rev-vdW-DF2 predicts that Ba2CoGa (space group R3m) ([11-20] axis strained uniaxially by +1%) (remark: doubtful: the differences between the cells may be largely numerical noise or rounding; without LO-TO splitting) has a maximum zone-center phonon frequency (no LO-TO splitting) of 193 cm^-1.
GW (G0W0@HSE06) gives La2WN4 (space group Fddd) a calculated lowest direct band-gap energy E_dir of 2.630 eV.
HSE06 gives Y2Pt2Ni (space group Immm) (remark: doubtful: the average over energy may be far from the value at the Fermi level itself, and can even change the other way) a DOS within ~0.2 eV of E_F of 0.598 states/eV per atom.
PBEsol gives InGa7Sb8 (space group F-43m) an energy relative to the composition-weighted average of InSb and GaSb in their F-43m forms of 8.894 meV/atom, a ν_H of 0.270, a Vickers hardness (empirical model) of 4.072 GPa, a longitudinal sound speed in the polycrystalline material of 3.914 km s⁻¹, a shear sound speed (polycrystalline) of 2.199 km s⁻¹ and a Debye temperature from elastic constants of 236.2 K.
LDA gives iodine(I) bromide (IBr) (space group P21/c) a frequency of the lowest Γ-point optical mode (negative values denote imaginary frequencies) of 18.05 cm^-1.
r2SCAN predicts that RbHgScF6 (space group P312) has an a-axis length of 5.905 Å, a ρ_calc of 4.273 g/cm3 and an average nearest-neighbor distance of 2.148 Å.
SG4 gives TaNbW2BC (space group P1) a DOS within ~0.4 eV of E_F of 0.373 states/eV per atom.
PBEsol gives Li2AlIrO4 (space group P2/m) (under biaxial strain of +2% in the (100) plane, other dimensions fixed) a calculated lowest direct band-gap energy E_dir of 1.683 eV.